Calculated properties

A Si atom (bonded to 1 O at 1.62 Å, 1 N at 1.84 Å and 2 Si at 2.36 to 2.41 Å; 2.3 Å from the defect's centre; 0.7 Å into the Si from the interface) at interstitial H (charge +1; at the interface) in a stack of Si4O5N2 on Si(001) was studied in PBEsol ΔSCF on HSE06 geometries (remark: atoms' shifts narrowly missed their lab check; one small model of the interface; the frozen core made Si's shifts 12% too large in test molecules), where its ΔBE (Si 2p, same atom, with defect minus without) equals 0.69 eV, its initial-state contribution to the Si 2p core-level shift relative to the same atom without the defect equals 0.79 eV and its Si 2p ΔBE, final-state part (with defect minus without, same atom) equals -0.10 eV.

Within PBEsol ΔSCF on HSE06 geometries, a Si atom (bonded to 1 H at 1.46 Å and 3 N at 1.74 to 1.79 Å; 5.0 Å into the amorphous Si3N4 from the interface) in a stack of GaN(1-100)–Si3N4 interface structure (remark: atoms' shifts narrowly missed their lab check; one small model of the interface; the frozen core made Si's shifts 12% too large in test molecules) is found to have a Si 2p CLS vs. mean BE inside a-Si3N4 of -0.24 eV, an initial-state contribution to the Si 2p core-level shift relative to the mean line inside the amorphous Si3N4 of -0.20 eV and a screening contribution to the Si 2p binding energy shift relative to the average in the amorphous Si3N4 interior of -0.04 eV.

Interstitial H in α-quartz SiO2 (P3221) (charge -1, atom: Si with 1 H at 1.51 Å and 4 O at 1.67 to 1.75 Å, 1.5 Å from the defect) was studied in PBEsol ΔSCF on r²SCAN geometries (remark: such values missed their lab check; the frozen core may make Si's shifts 10 to 20% too large), where its E_B(Si 2p) − E_B(Si 2p, perfect crystal) equals -2.32 eV.

O on N's site next to a vacancy of Si in Si2N2O (Cmc21) (charge +1, atom: Si with 2 O at 1.62 to 1.63 Å and 2 N at 1.71 to 1.73 Å, 1.6 Å from the defect) was studied in HSE06 ΔSCF on r²SCAN geometries (remark: such values missed their lab check; the frozen core may make Si's shifts 10 to 20% too large), where its E_B(Si 2p) − E_B(Si 2p, perfect crystal) equals 0.88 eV.